Calculated properties

wz-CdSe (P6_3mc) with In substituting on 6.25% of the Cd sites, 1.1×10²¹ cm⁻³, periodic doping, neutral charge state, lattice vectors held at pristine r2SCAN+rVV10 values, SOC off; LAK on r2SCAN geometries (remark: not checked against measurements); ΔE_C on doping, lowest sublevel of the split edge -0.206 eV; unfolded spectral weight of the lowest component of the split conduction band minimum 91 %; shift of the second-lowest split CBM level upon doping 0.881 eV; spectral weight (split conduction band edge, 2nd-lowest level) 8 %
cubic SrTiO3 (Pm-3m) with Mo on 12.5% of the Ti sites (2.1×10²¹ cm⁻³), periodic array of neutral dopants, at the undoped r2SCAN lattice, no spin-orbit coupling; TASK on r2SCAN geometries (remark: not checked against measurements; its carriers are neither clearly free nor bound; the conduction band edge is ill-defined); ΔE on doping (lowest sublevel of the split CB edge, majority spin) -0.878 eV; spectral weight of the lowest sublevel of the split conduction band edge (majority spin) 48 %; doping-induced shift of the second-lowest sublevel of the split conduction band edge (majority spin) 0.081 eV; spectral weight of the second-lowest level into which the conduction band edge splits, majority spin 44 %
4H-SiC (P63mc) doped with selenium to 3.0×10²¹ cm⁻³ (6.25% of the silicon sites), periodic neutral impurity centers of C_1h symmetry, pseudo-cubic site with a first shell of 4 C, pristine r2SCAN lattice vectors, non-SOC calculation; r2SCAN (remark: not checked against measurements; another form is close in energy, and other methods may prefer it; the conduction band edge is ill-defined); ΔE_C on doping, lowest sublevel of the split edge -0.310 eV; unfolded spectral weight of the lowest component of the split conduction band minimum 41 %; shift of the second-lowest split CBM level upon doping -0.007 eV; spectral weight (split conduction band edge, 2nd-lowest level) 25 %; ΔE on doping (3rd-lowest sublevel of the split CB edge) 0.178 eV; spectral weight of the third-lowest level of the split bottom of the conduction band 14 %
4H-SiC (P63mc) with Mg on 2.78% of the C sites (1.3×10²¹ cm⁻³), periodic array of neutral dopants, site beside 4 Si (quasi-cubic), at the undoped r2SCAN lattice, site symmetry 1, no spin-orbit coupling; LAK on r2SCAN geometries (remark: not checked against measurements; another form is close in energy, and other methods may prefer it); ΔE_C on doping, lowest sublevel of the split edge -1.192 eV; unfolded spectral weight of the lowest component of the split conduction band minimum 13 %; shift of the second-lowest split CBM level upon doping 0.002 eV; spectral weight (split conduction band edge, 2nd-lowest level) 53 %; ΔE on doping (3rd-lowest sublevel of the split CB edge) 0.382 eV; spectral weight of the third-lowest level of the split bottom of the conduction band 21 %
Cd-doped GaAlAs2 (P-4m2, 1.4×10²¹ cm⁻³, 12.5% of Ga sites substituted), atomically ordered alloy, neutral dopants on a regular lattice, r2SCAN cell of the dopant-free crystal, SOC off; HSE06 on r2SCAN geometries (remark: not checked against measurements); ΔE_C on doping, lowest sublevel of the split edge 0.054 eV; unfolded spectral weight of the lowest component of the split conduction band minimum 49 %; shift of the second-lowest split CBM level upon doping 0.347 eV; spectral weight (split conduction band edge, 2nd-lowest level) 41 %
MgZnO2:Mo (space group Pmc2₁) with Mo substituting 6.25% of Mg, [Mo_Mg] = 1.3×10²¹ cm⁻³, ordered alloy, periodic array of neutral dopants, at the undoped r2SCAN lattice, site symmetry 1, no spin-orbit coupling; HSE06 on r2SCAN geometries (remark: not checked against measurements; another form is close in energy, and other methods may prefer it); ΔE on doping (lowest sublevel of the split CB edge, majority spin) -0.978 eV; spectral weight of the lowest sublevel of the split conduction band edge (majority spin) 9 %; doping-induced shift of the second-lowest sublevel of the split conduction band edge (majority spin) -0.197 eV; spectral weight of the second-lowest level into which the conduction band edge splits, majority spin 88 %
cubic ZnS (F-43m) with In on 3.12% of the Zn sites (8.0×10²⁰ cm⁻³), periodic array of neutral dopants, at the undoped r2SCAN lattice, no spin-orbit coupling; TASK on r2SCAN geometries (remark: not checked against measurements; the conduction band edge is ill-defined); doping-induced shift of the lowest level of the split conduction band edge (minority spin) -0.326 eV; weight of the conduction band minimum (CBM) state in its lowest split level, minority spin 55 %; doping-induced conduction-band-edge shift ΔE_c for the second-lowest split component (minority spin) 0.221 eV; minority-spin spectral weight of the second-lowest level of the split conduction band edge 43 %
BP (F-43m) with 3.12% of the B atoms replaced by C (1.3×10²¹ cm⁻³), periodic neutral impurities, r2SCAN lattice of the undoped host, spin-orbit coupling neglected; HSE06 on r2SCAN geometries (remark: not checked against measurements); ΔE_C on doping, lowest sublevel of the split edge -0.175 eV; unfolded spectral weight of the lowest component of the split conduction band minimum 78 %; shift of the second-lowest split CBM level upon doping 0.047 eV; spectral weight (split conduction band edge, 2nd-lowest level) 15 %
4H-SiC (P63mc) with Bi on 0.781% of the C sites (3.8×10²⁰ cm⁻³), periodic array of neutral dopants, site beside 4 Si (hexagonal), at the undoped r2SCAN lattice, site symmetry 3m, no spin-orbit coupling; r2SCAN (remark: not checked against measurements; another form is close in energy, and other methods may prefer it; its carriers are neither clearly free nor bound; the conduction band edge is ill-defined); ΔE on doping (lowest sublevel of the split CB edge, majority spin) -0.373 eV; spectral weight of the lowest sublevel of the split conduction band edge (majority spin) 16 %; doping-induced shift of the second-lowest sublevel of the split conduction band edge (majority spin) -0.036 eV; spectral weight of the second-lowest level into which the conduction band edge splits, majority spin 13 %; ΔE on doping of the third-lowest level into which the CB edge splits, majority spin 0.008 eV; share of spectral weight in the third-lowest sublevel of the split CBM, majority spin 65 %
heavily doped AlAs (F-43m) with 1.56% substitution of As by Te ([Te] = 3.4×10²⁰ cm⁻³), periodic neutral impurities, r2SCAN lattice of the undoped host, spin-orbit coupling neglected; TASK on r2SCAN geometries (remark: not checked against measurements); ΔE_C on doping, lowest sublevel of the split edge -0.130 eV; unfolded spectral weight of the lowest component of the split conduction band minimum 33 %; shift of the second-lowest split CBM level upon doping -0.016 eV; spectral weight (split conduction band edge, 2nd-lowest level) 67 %
heavily doped AlSb (F-43m) with 3.12% substitution of Sb by C ([C] = 5.4×10²⁰ cm⁻³), periodic doping, neutral charge state, lattice vectors held at pristine r2SCAN+rVV10 values, SOC off; TASK on r2SCAN geometries (remark: not checked against measurements); ΔE_C on doping, lowest sublevel of the split edge -0.030 eV; unfolded spectral weight of the lowest component of the split conduction band minimum 74 %; shift of the second-lowest split CBM level upon doping 0.101 eV; spectral weight (split conduction band edge, 2nd-lowest level) 12 %
cubic BN (F-43m) with C on 6.25% of the N sites (5.3×10²¹ cm⁻³), periodic array of neutral dopants, at the undoped r2SCAN lattice, no spin-orbit coupling; TASK on r2SCAN geometries (remark: not checked against measurements); ΔE_C on doping, lowest sublevel of the split edge 0.143 eV; unfolded spectral weight of the lowest component of the split conduction band minimum 67 %; shift of the second-lowest split CBM level upon doping 0.380 eV; spectral weight (split conduction band edge, 2nd-lowest level) 33 %
2H-MoS2 (P63/mmc) with a substitutional F_S density of 7.7×10²⁰ cm⁻³ (2.08% of the S sublattice), no SOC, bulk layered, periodic neutral dopants at the undoped r2SCAN+rVV10 lattice constants, m site; LAK on r2SCAN+rVV10 geometries (remark: not checked against measurements; another form is close in energy, and other methods may prefer it); doping-induced shift of the lowest level of the split conduction band edge (minority spin) -0.091 eV; weight of the conduction band minimum (CBM) state in its lowest split level, minority spin 16 %; doping-induced conduction-band-edge shift ΔE_c for the second-lowest split component (minority spin) 0.009 eV; minority-spin spectral weight of the second-lowest level of the split conduction band edge 79 %
SnO2 (P42/mnm) doped on the Sn site at an atomic ratio Se/(Se+Sn) of 4.17% (1.1×10²¹ cm⁻³), periodic neutral impurities, r2SCAN lattice of the undoped host, spin-orbit coupling neglected; r2SCAN (remark: not checked against measurements; the conduction band edge is ill-defined); ΔE_C on doping, lowest sublevel of the split edge -1.539 eV; unfolded spectral weight of the lowest component of the split conduction band minimum 29 %; shift of the second-lowest split CBM level upon doping 0.493 eV; spectral weight (split conduction band edge, 2nd-lowest level) 69 %
InGaZnO4 (R3m) with Pb on 25% of the In sites (3.1×10²¹ cm⁻³), crystal with Ga and Zn in separate layers, periodic array of neutral dopants, at the undoped r2SCAN lattice, no spin-orbit coupling; r2SCAN (remark: not checked against measurements; its carriers are neither clearly free nor bound; the conduction band edge is ill-defined); ΔE_C on doping, lowest sublevel of the split edge -0.936 eV; unfolded spectral weight of the lowest component of the split conduction band minimum 69 %; shift of the second-lowest split CBM level upon doping 1.229 eV; spectral weight (split conduction band edge, 2nd-lowest level) 29 %
2H-MoTe2 (P63/mmc) with a substitutional Si_Te density of 5.4×10²⁰ cm⁻³ (2.08% of the Te sublattice), layered bulk crystal, periodic neutral dopants, pristine r2SCAN+rVV10 cell, no SOC; LAK on r2SCAN+rVV10 geometries (remark: not checked against measurements); ΔE_C on doping, lowest sublevel of the split edge -0.006 eV; unfolded spectral weight of the lowest component of the split conduction band minimum 84 %; shift of the second-lowest split CBM level upon doping 0.060 eV; spectral weight (split conduction band edge, 2nd-lowest level) 8 %
2H-WSe2 (P63/mmc) with Br on 6.25% of the Se sites (2.0×10²¹ cm⁻³), bulk layered crystal, periodic array of neutral dopants, at the undoped r2SCAN+rVV10 lattice, no spin-orbit coupling; HSE06 on r2SCAN+rVV10 geometries (remark: not checked against measurements); ΔE_C on doping, lowest sublevel of the split edge -0.504 eV; unfolded spectral weight of the lowest component of the split conduction band minimum 26 %; shift of the second-lowest split CBM level upon doping -0.232 eV; spectral weight (split conduction band edge, 2nd-lowest level) 38 %; ΔE on doping (3rd-lowest sublevel of the split CB edge) -0.127 eV; spectral weight of the third-lowest level of the split bottom of the conduction band 19 %
AlP (F-43m) with 6.25% of the Al atoms replaced by C (1.5×10²¹ cm⁻³), periodic neutral impurities, r2SCAN lattice of the undoped host, spin-orbit coupling neglected; TASK on r2SCAN geometries (remark: not checked against measurements); ΔE on doping (lowest sublevel of the split CB edge, majority spin) -0.052 eV; spectral weight of the lowest sublevel of the split conduction band edge (majority spin) 91 %; doping-induced shift of the second-lowest sublevel of the split conduction band edge (majority spin) 1.556 eV; spectral weight of the second-lowest level into which the conduction band edge splits, majority spin 7 %
2H-MoS2 (P63/mmc) with Cl on 1% of the S sites (3.7×10²⁰ cm⁻³), bulk layered crystal, periodic array of neutral dopants, at the undoped r2SCAN+rVV10 lattice, site symmetry m, no spin-orbit coupling; TASK on r2SCAN+rVV10 geometries (remark: not checked against measurements; another form is close in energy, and other methods may prefer it; the conduction band edge is ill-defined); ΔE on doping (lowest sublevel of the split CB edge, majority spin) -0.077 eV; spectral weight of the lowest sublevel of the split conduction band edge (majority spin) 21 %; doping-induced shift of the second-lowest sublevel of the split conduction band edge (majority spin) -0.003 eV; spectral weight of the second-lowest level into which the conduction band edge splits, majority spin 63 %; ΔE on doping of the third-lowest level into which the CB edge splits, majority spin 0.145 eV; share of spectral weight in the third-lowest sublevel of the split CBM, majority spin 8 %
cubic SrTiO3 (Pm-3m) with a 3.7% Zr fraction on the Ti sublattice (6.2×10²⁰ cm⁻³), periodic neutral impurities, r2SCAN lattice of the undoped host, spin-orbit coupling neglected; r2SCAN (remark: not checked against measurements; forms that distort the whole host were lower); ΔE_C on doping, lowest sublevel of the split edge 0.019 eV; unfolded spectral weight of the lowest component of the split conduction band minimum 90 %; shift of the second-lowest split CBM level upon doping 0.228 eV; spectral weight (split conduction band edge, 2nd-lowest level) 9 %
3C-SiC (F-43m) with Ti on 6.25% of the C sites (3.0×10²¹ cm⁻³), periodic array of neutral dopants, at the undoped r2SCAN lattice, site symmetry 3m, no spin-orbit coupling; LAK on r2SCAN geometries (remark: not checked against measurements; the conduction band edge is ill-defined); ΔE_C on doping, lowest sublevel of the split edge -0.937 eV; unfolded spectral weight of the lowest component of the split conduction band minimum 31 %; shift of the second-lowest split CBM level upon doping 0.335 eV; spectral weight (split conduction band edge, 2nd-lowest level) 47 %
GaP (F-43m) with Se on 6.25% of the P sites (1.5×10²¹ cm⁻³), periodic array of neutral dopants, at the undoped r2SCAN lattice, no spin-orbit coupling; HSE06 on r2SCAN geometries (remark: not checked against measurements); ΔE_C on doping, lowest sublevel of the split edge -0.183 eV; unfolded spectral weight of the lowest component of the split conduction band minimum 76 %; shift of the second-lowest split CBM level upon doping 0.226 eV; spectral weight (split conduction band edge, 2nd-lowest level) 23 %
HfS2(P-3m1):N_S 2.08%, 6.2×10²⁰ cm⁻³, layered bulk crystal, periodic neutral dopants, pristine r2SCAN+rVV10 cell, no SOC; TASK on r2SCAN+rVV10 geometries (remark: not checked against measurements); ΔE_C on doping, lowest sublevel of the split edge -0.051 eV; unfolded spectral weight of the lowest component of the split conduction band minimum 64 %; shift of the second-lowest split CBM level upon doping 0.358 eV; spectral weight (split conduction band edge, 2nd-lowest level) 20 %; ΔE on doping (3rd-lowest sublevel of the split CB edge) 0.547 eV; spectral weight of the third-lowest level of the split bottom of the conduction band 11 %
HfS2(P-3m1):Cl_S 2.08%, 6.2×10²⁰ cm⁻³, layered bulk crystal, periodic neutral dopants, pristine r2SCAN+rVV10 cell, no SOC; r2SCAN on r2SCAN+rVV10 geometries (remark: not checked against measurements); ΔE_C on doping, lowest sublevel of the split edge -0.060 eV; unfolded spectral weight of the lowest component of the split conduction band minimum 28 %; shift of the second-lowest split CBM level upon doping -0.012 eV; spectral weight (split conduction band edge, 2nd-lowest level) 62 %; ΔE on doping (3rd-lowest sublevel of the split CB edge) 0.141 eV; spectral weight of the third-lowest level of the split bottom of the conduction band 9 %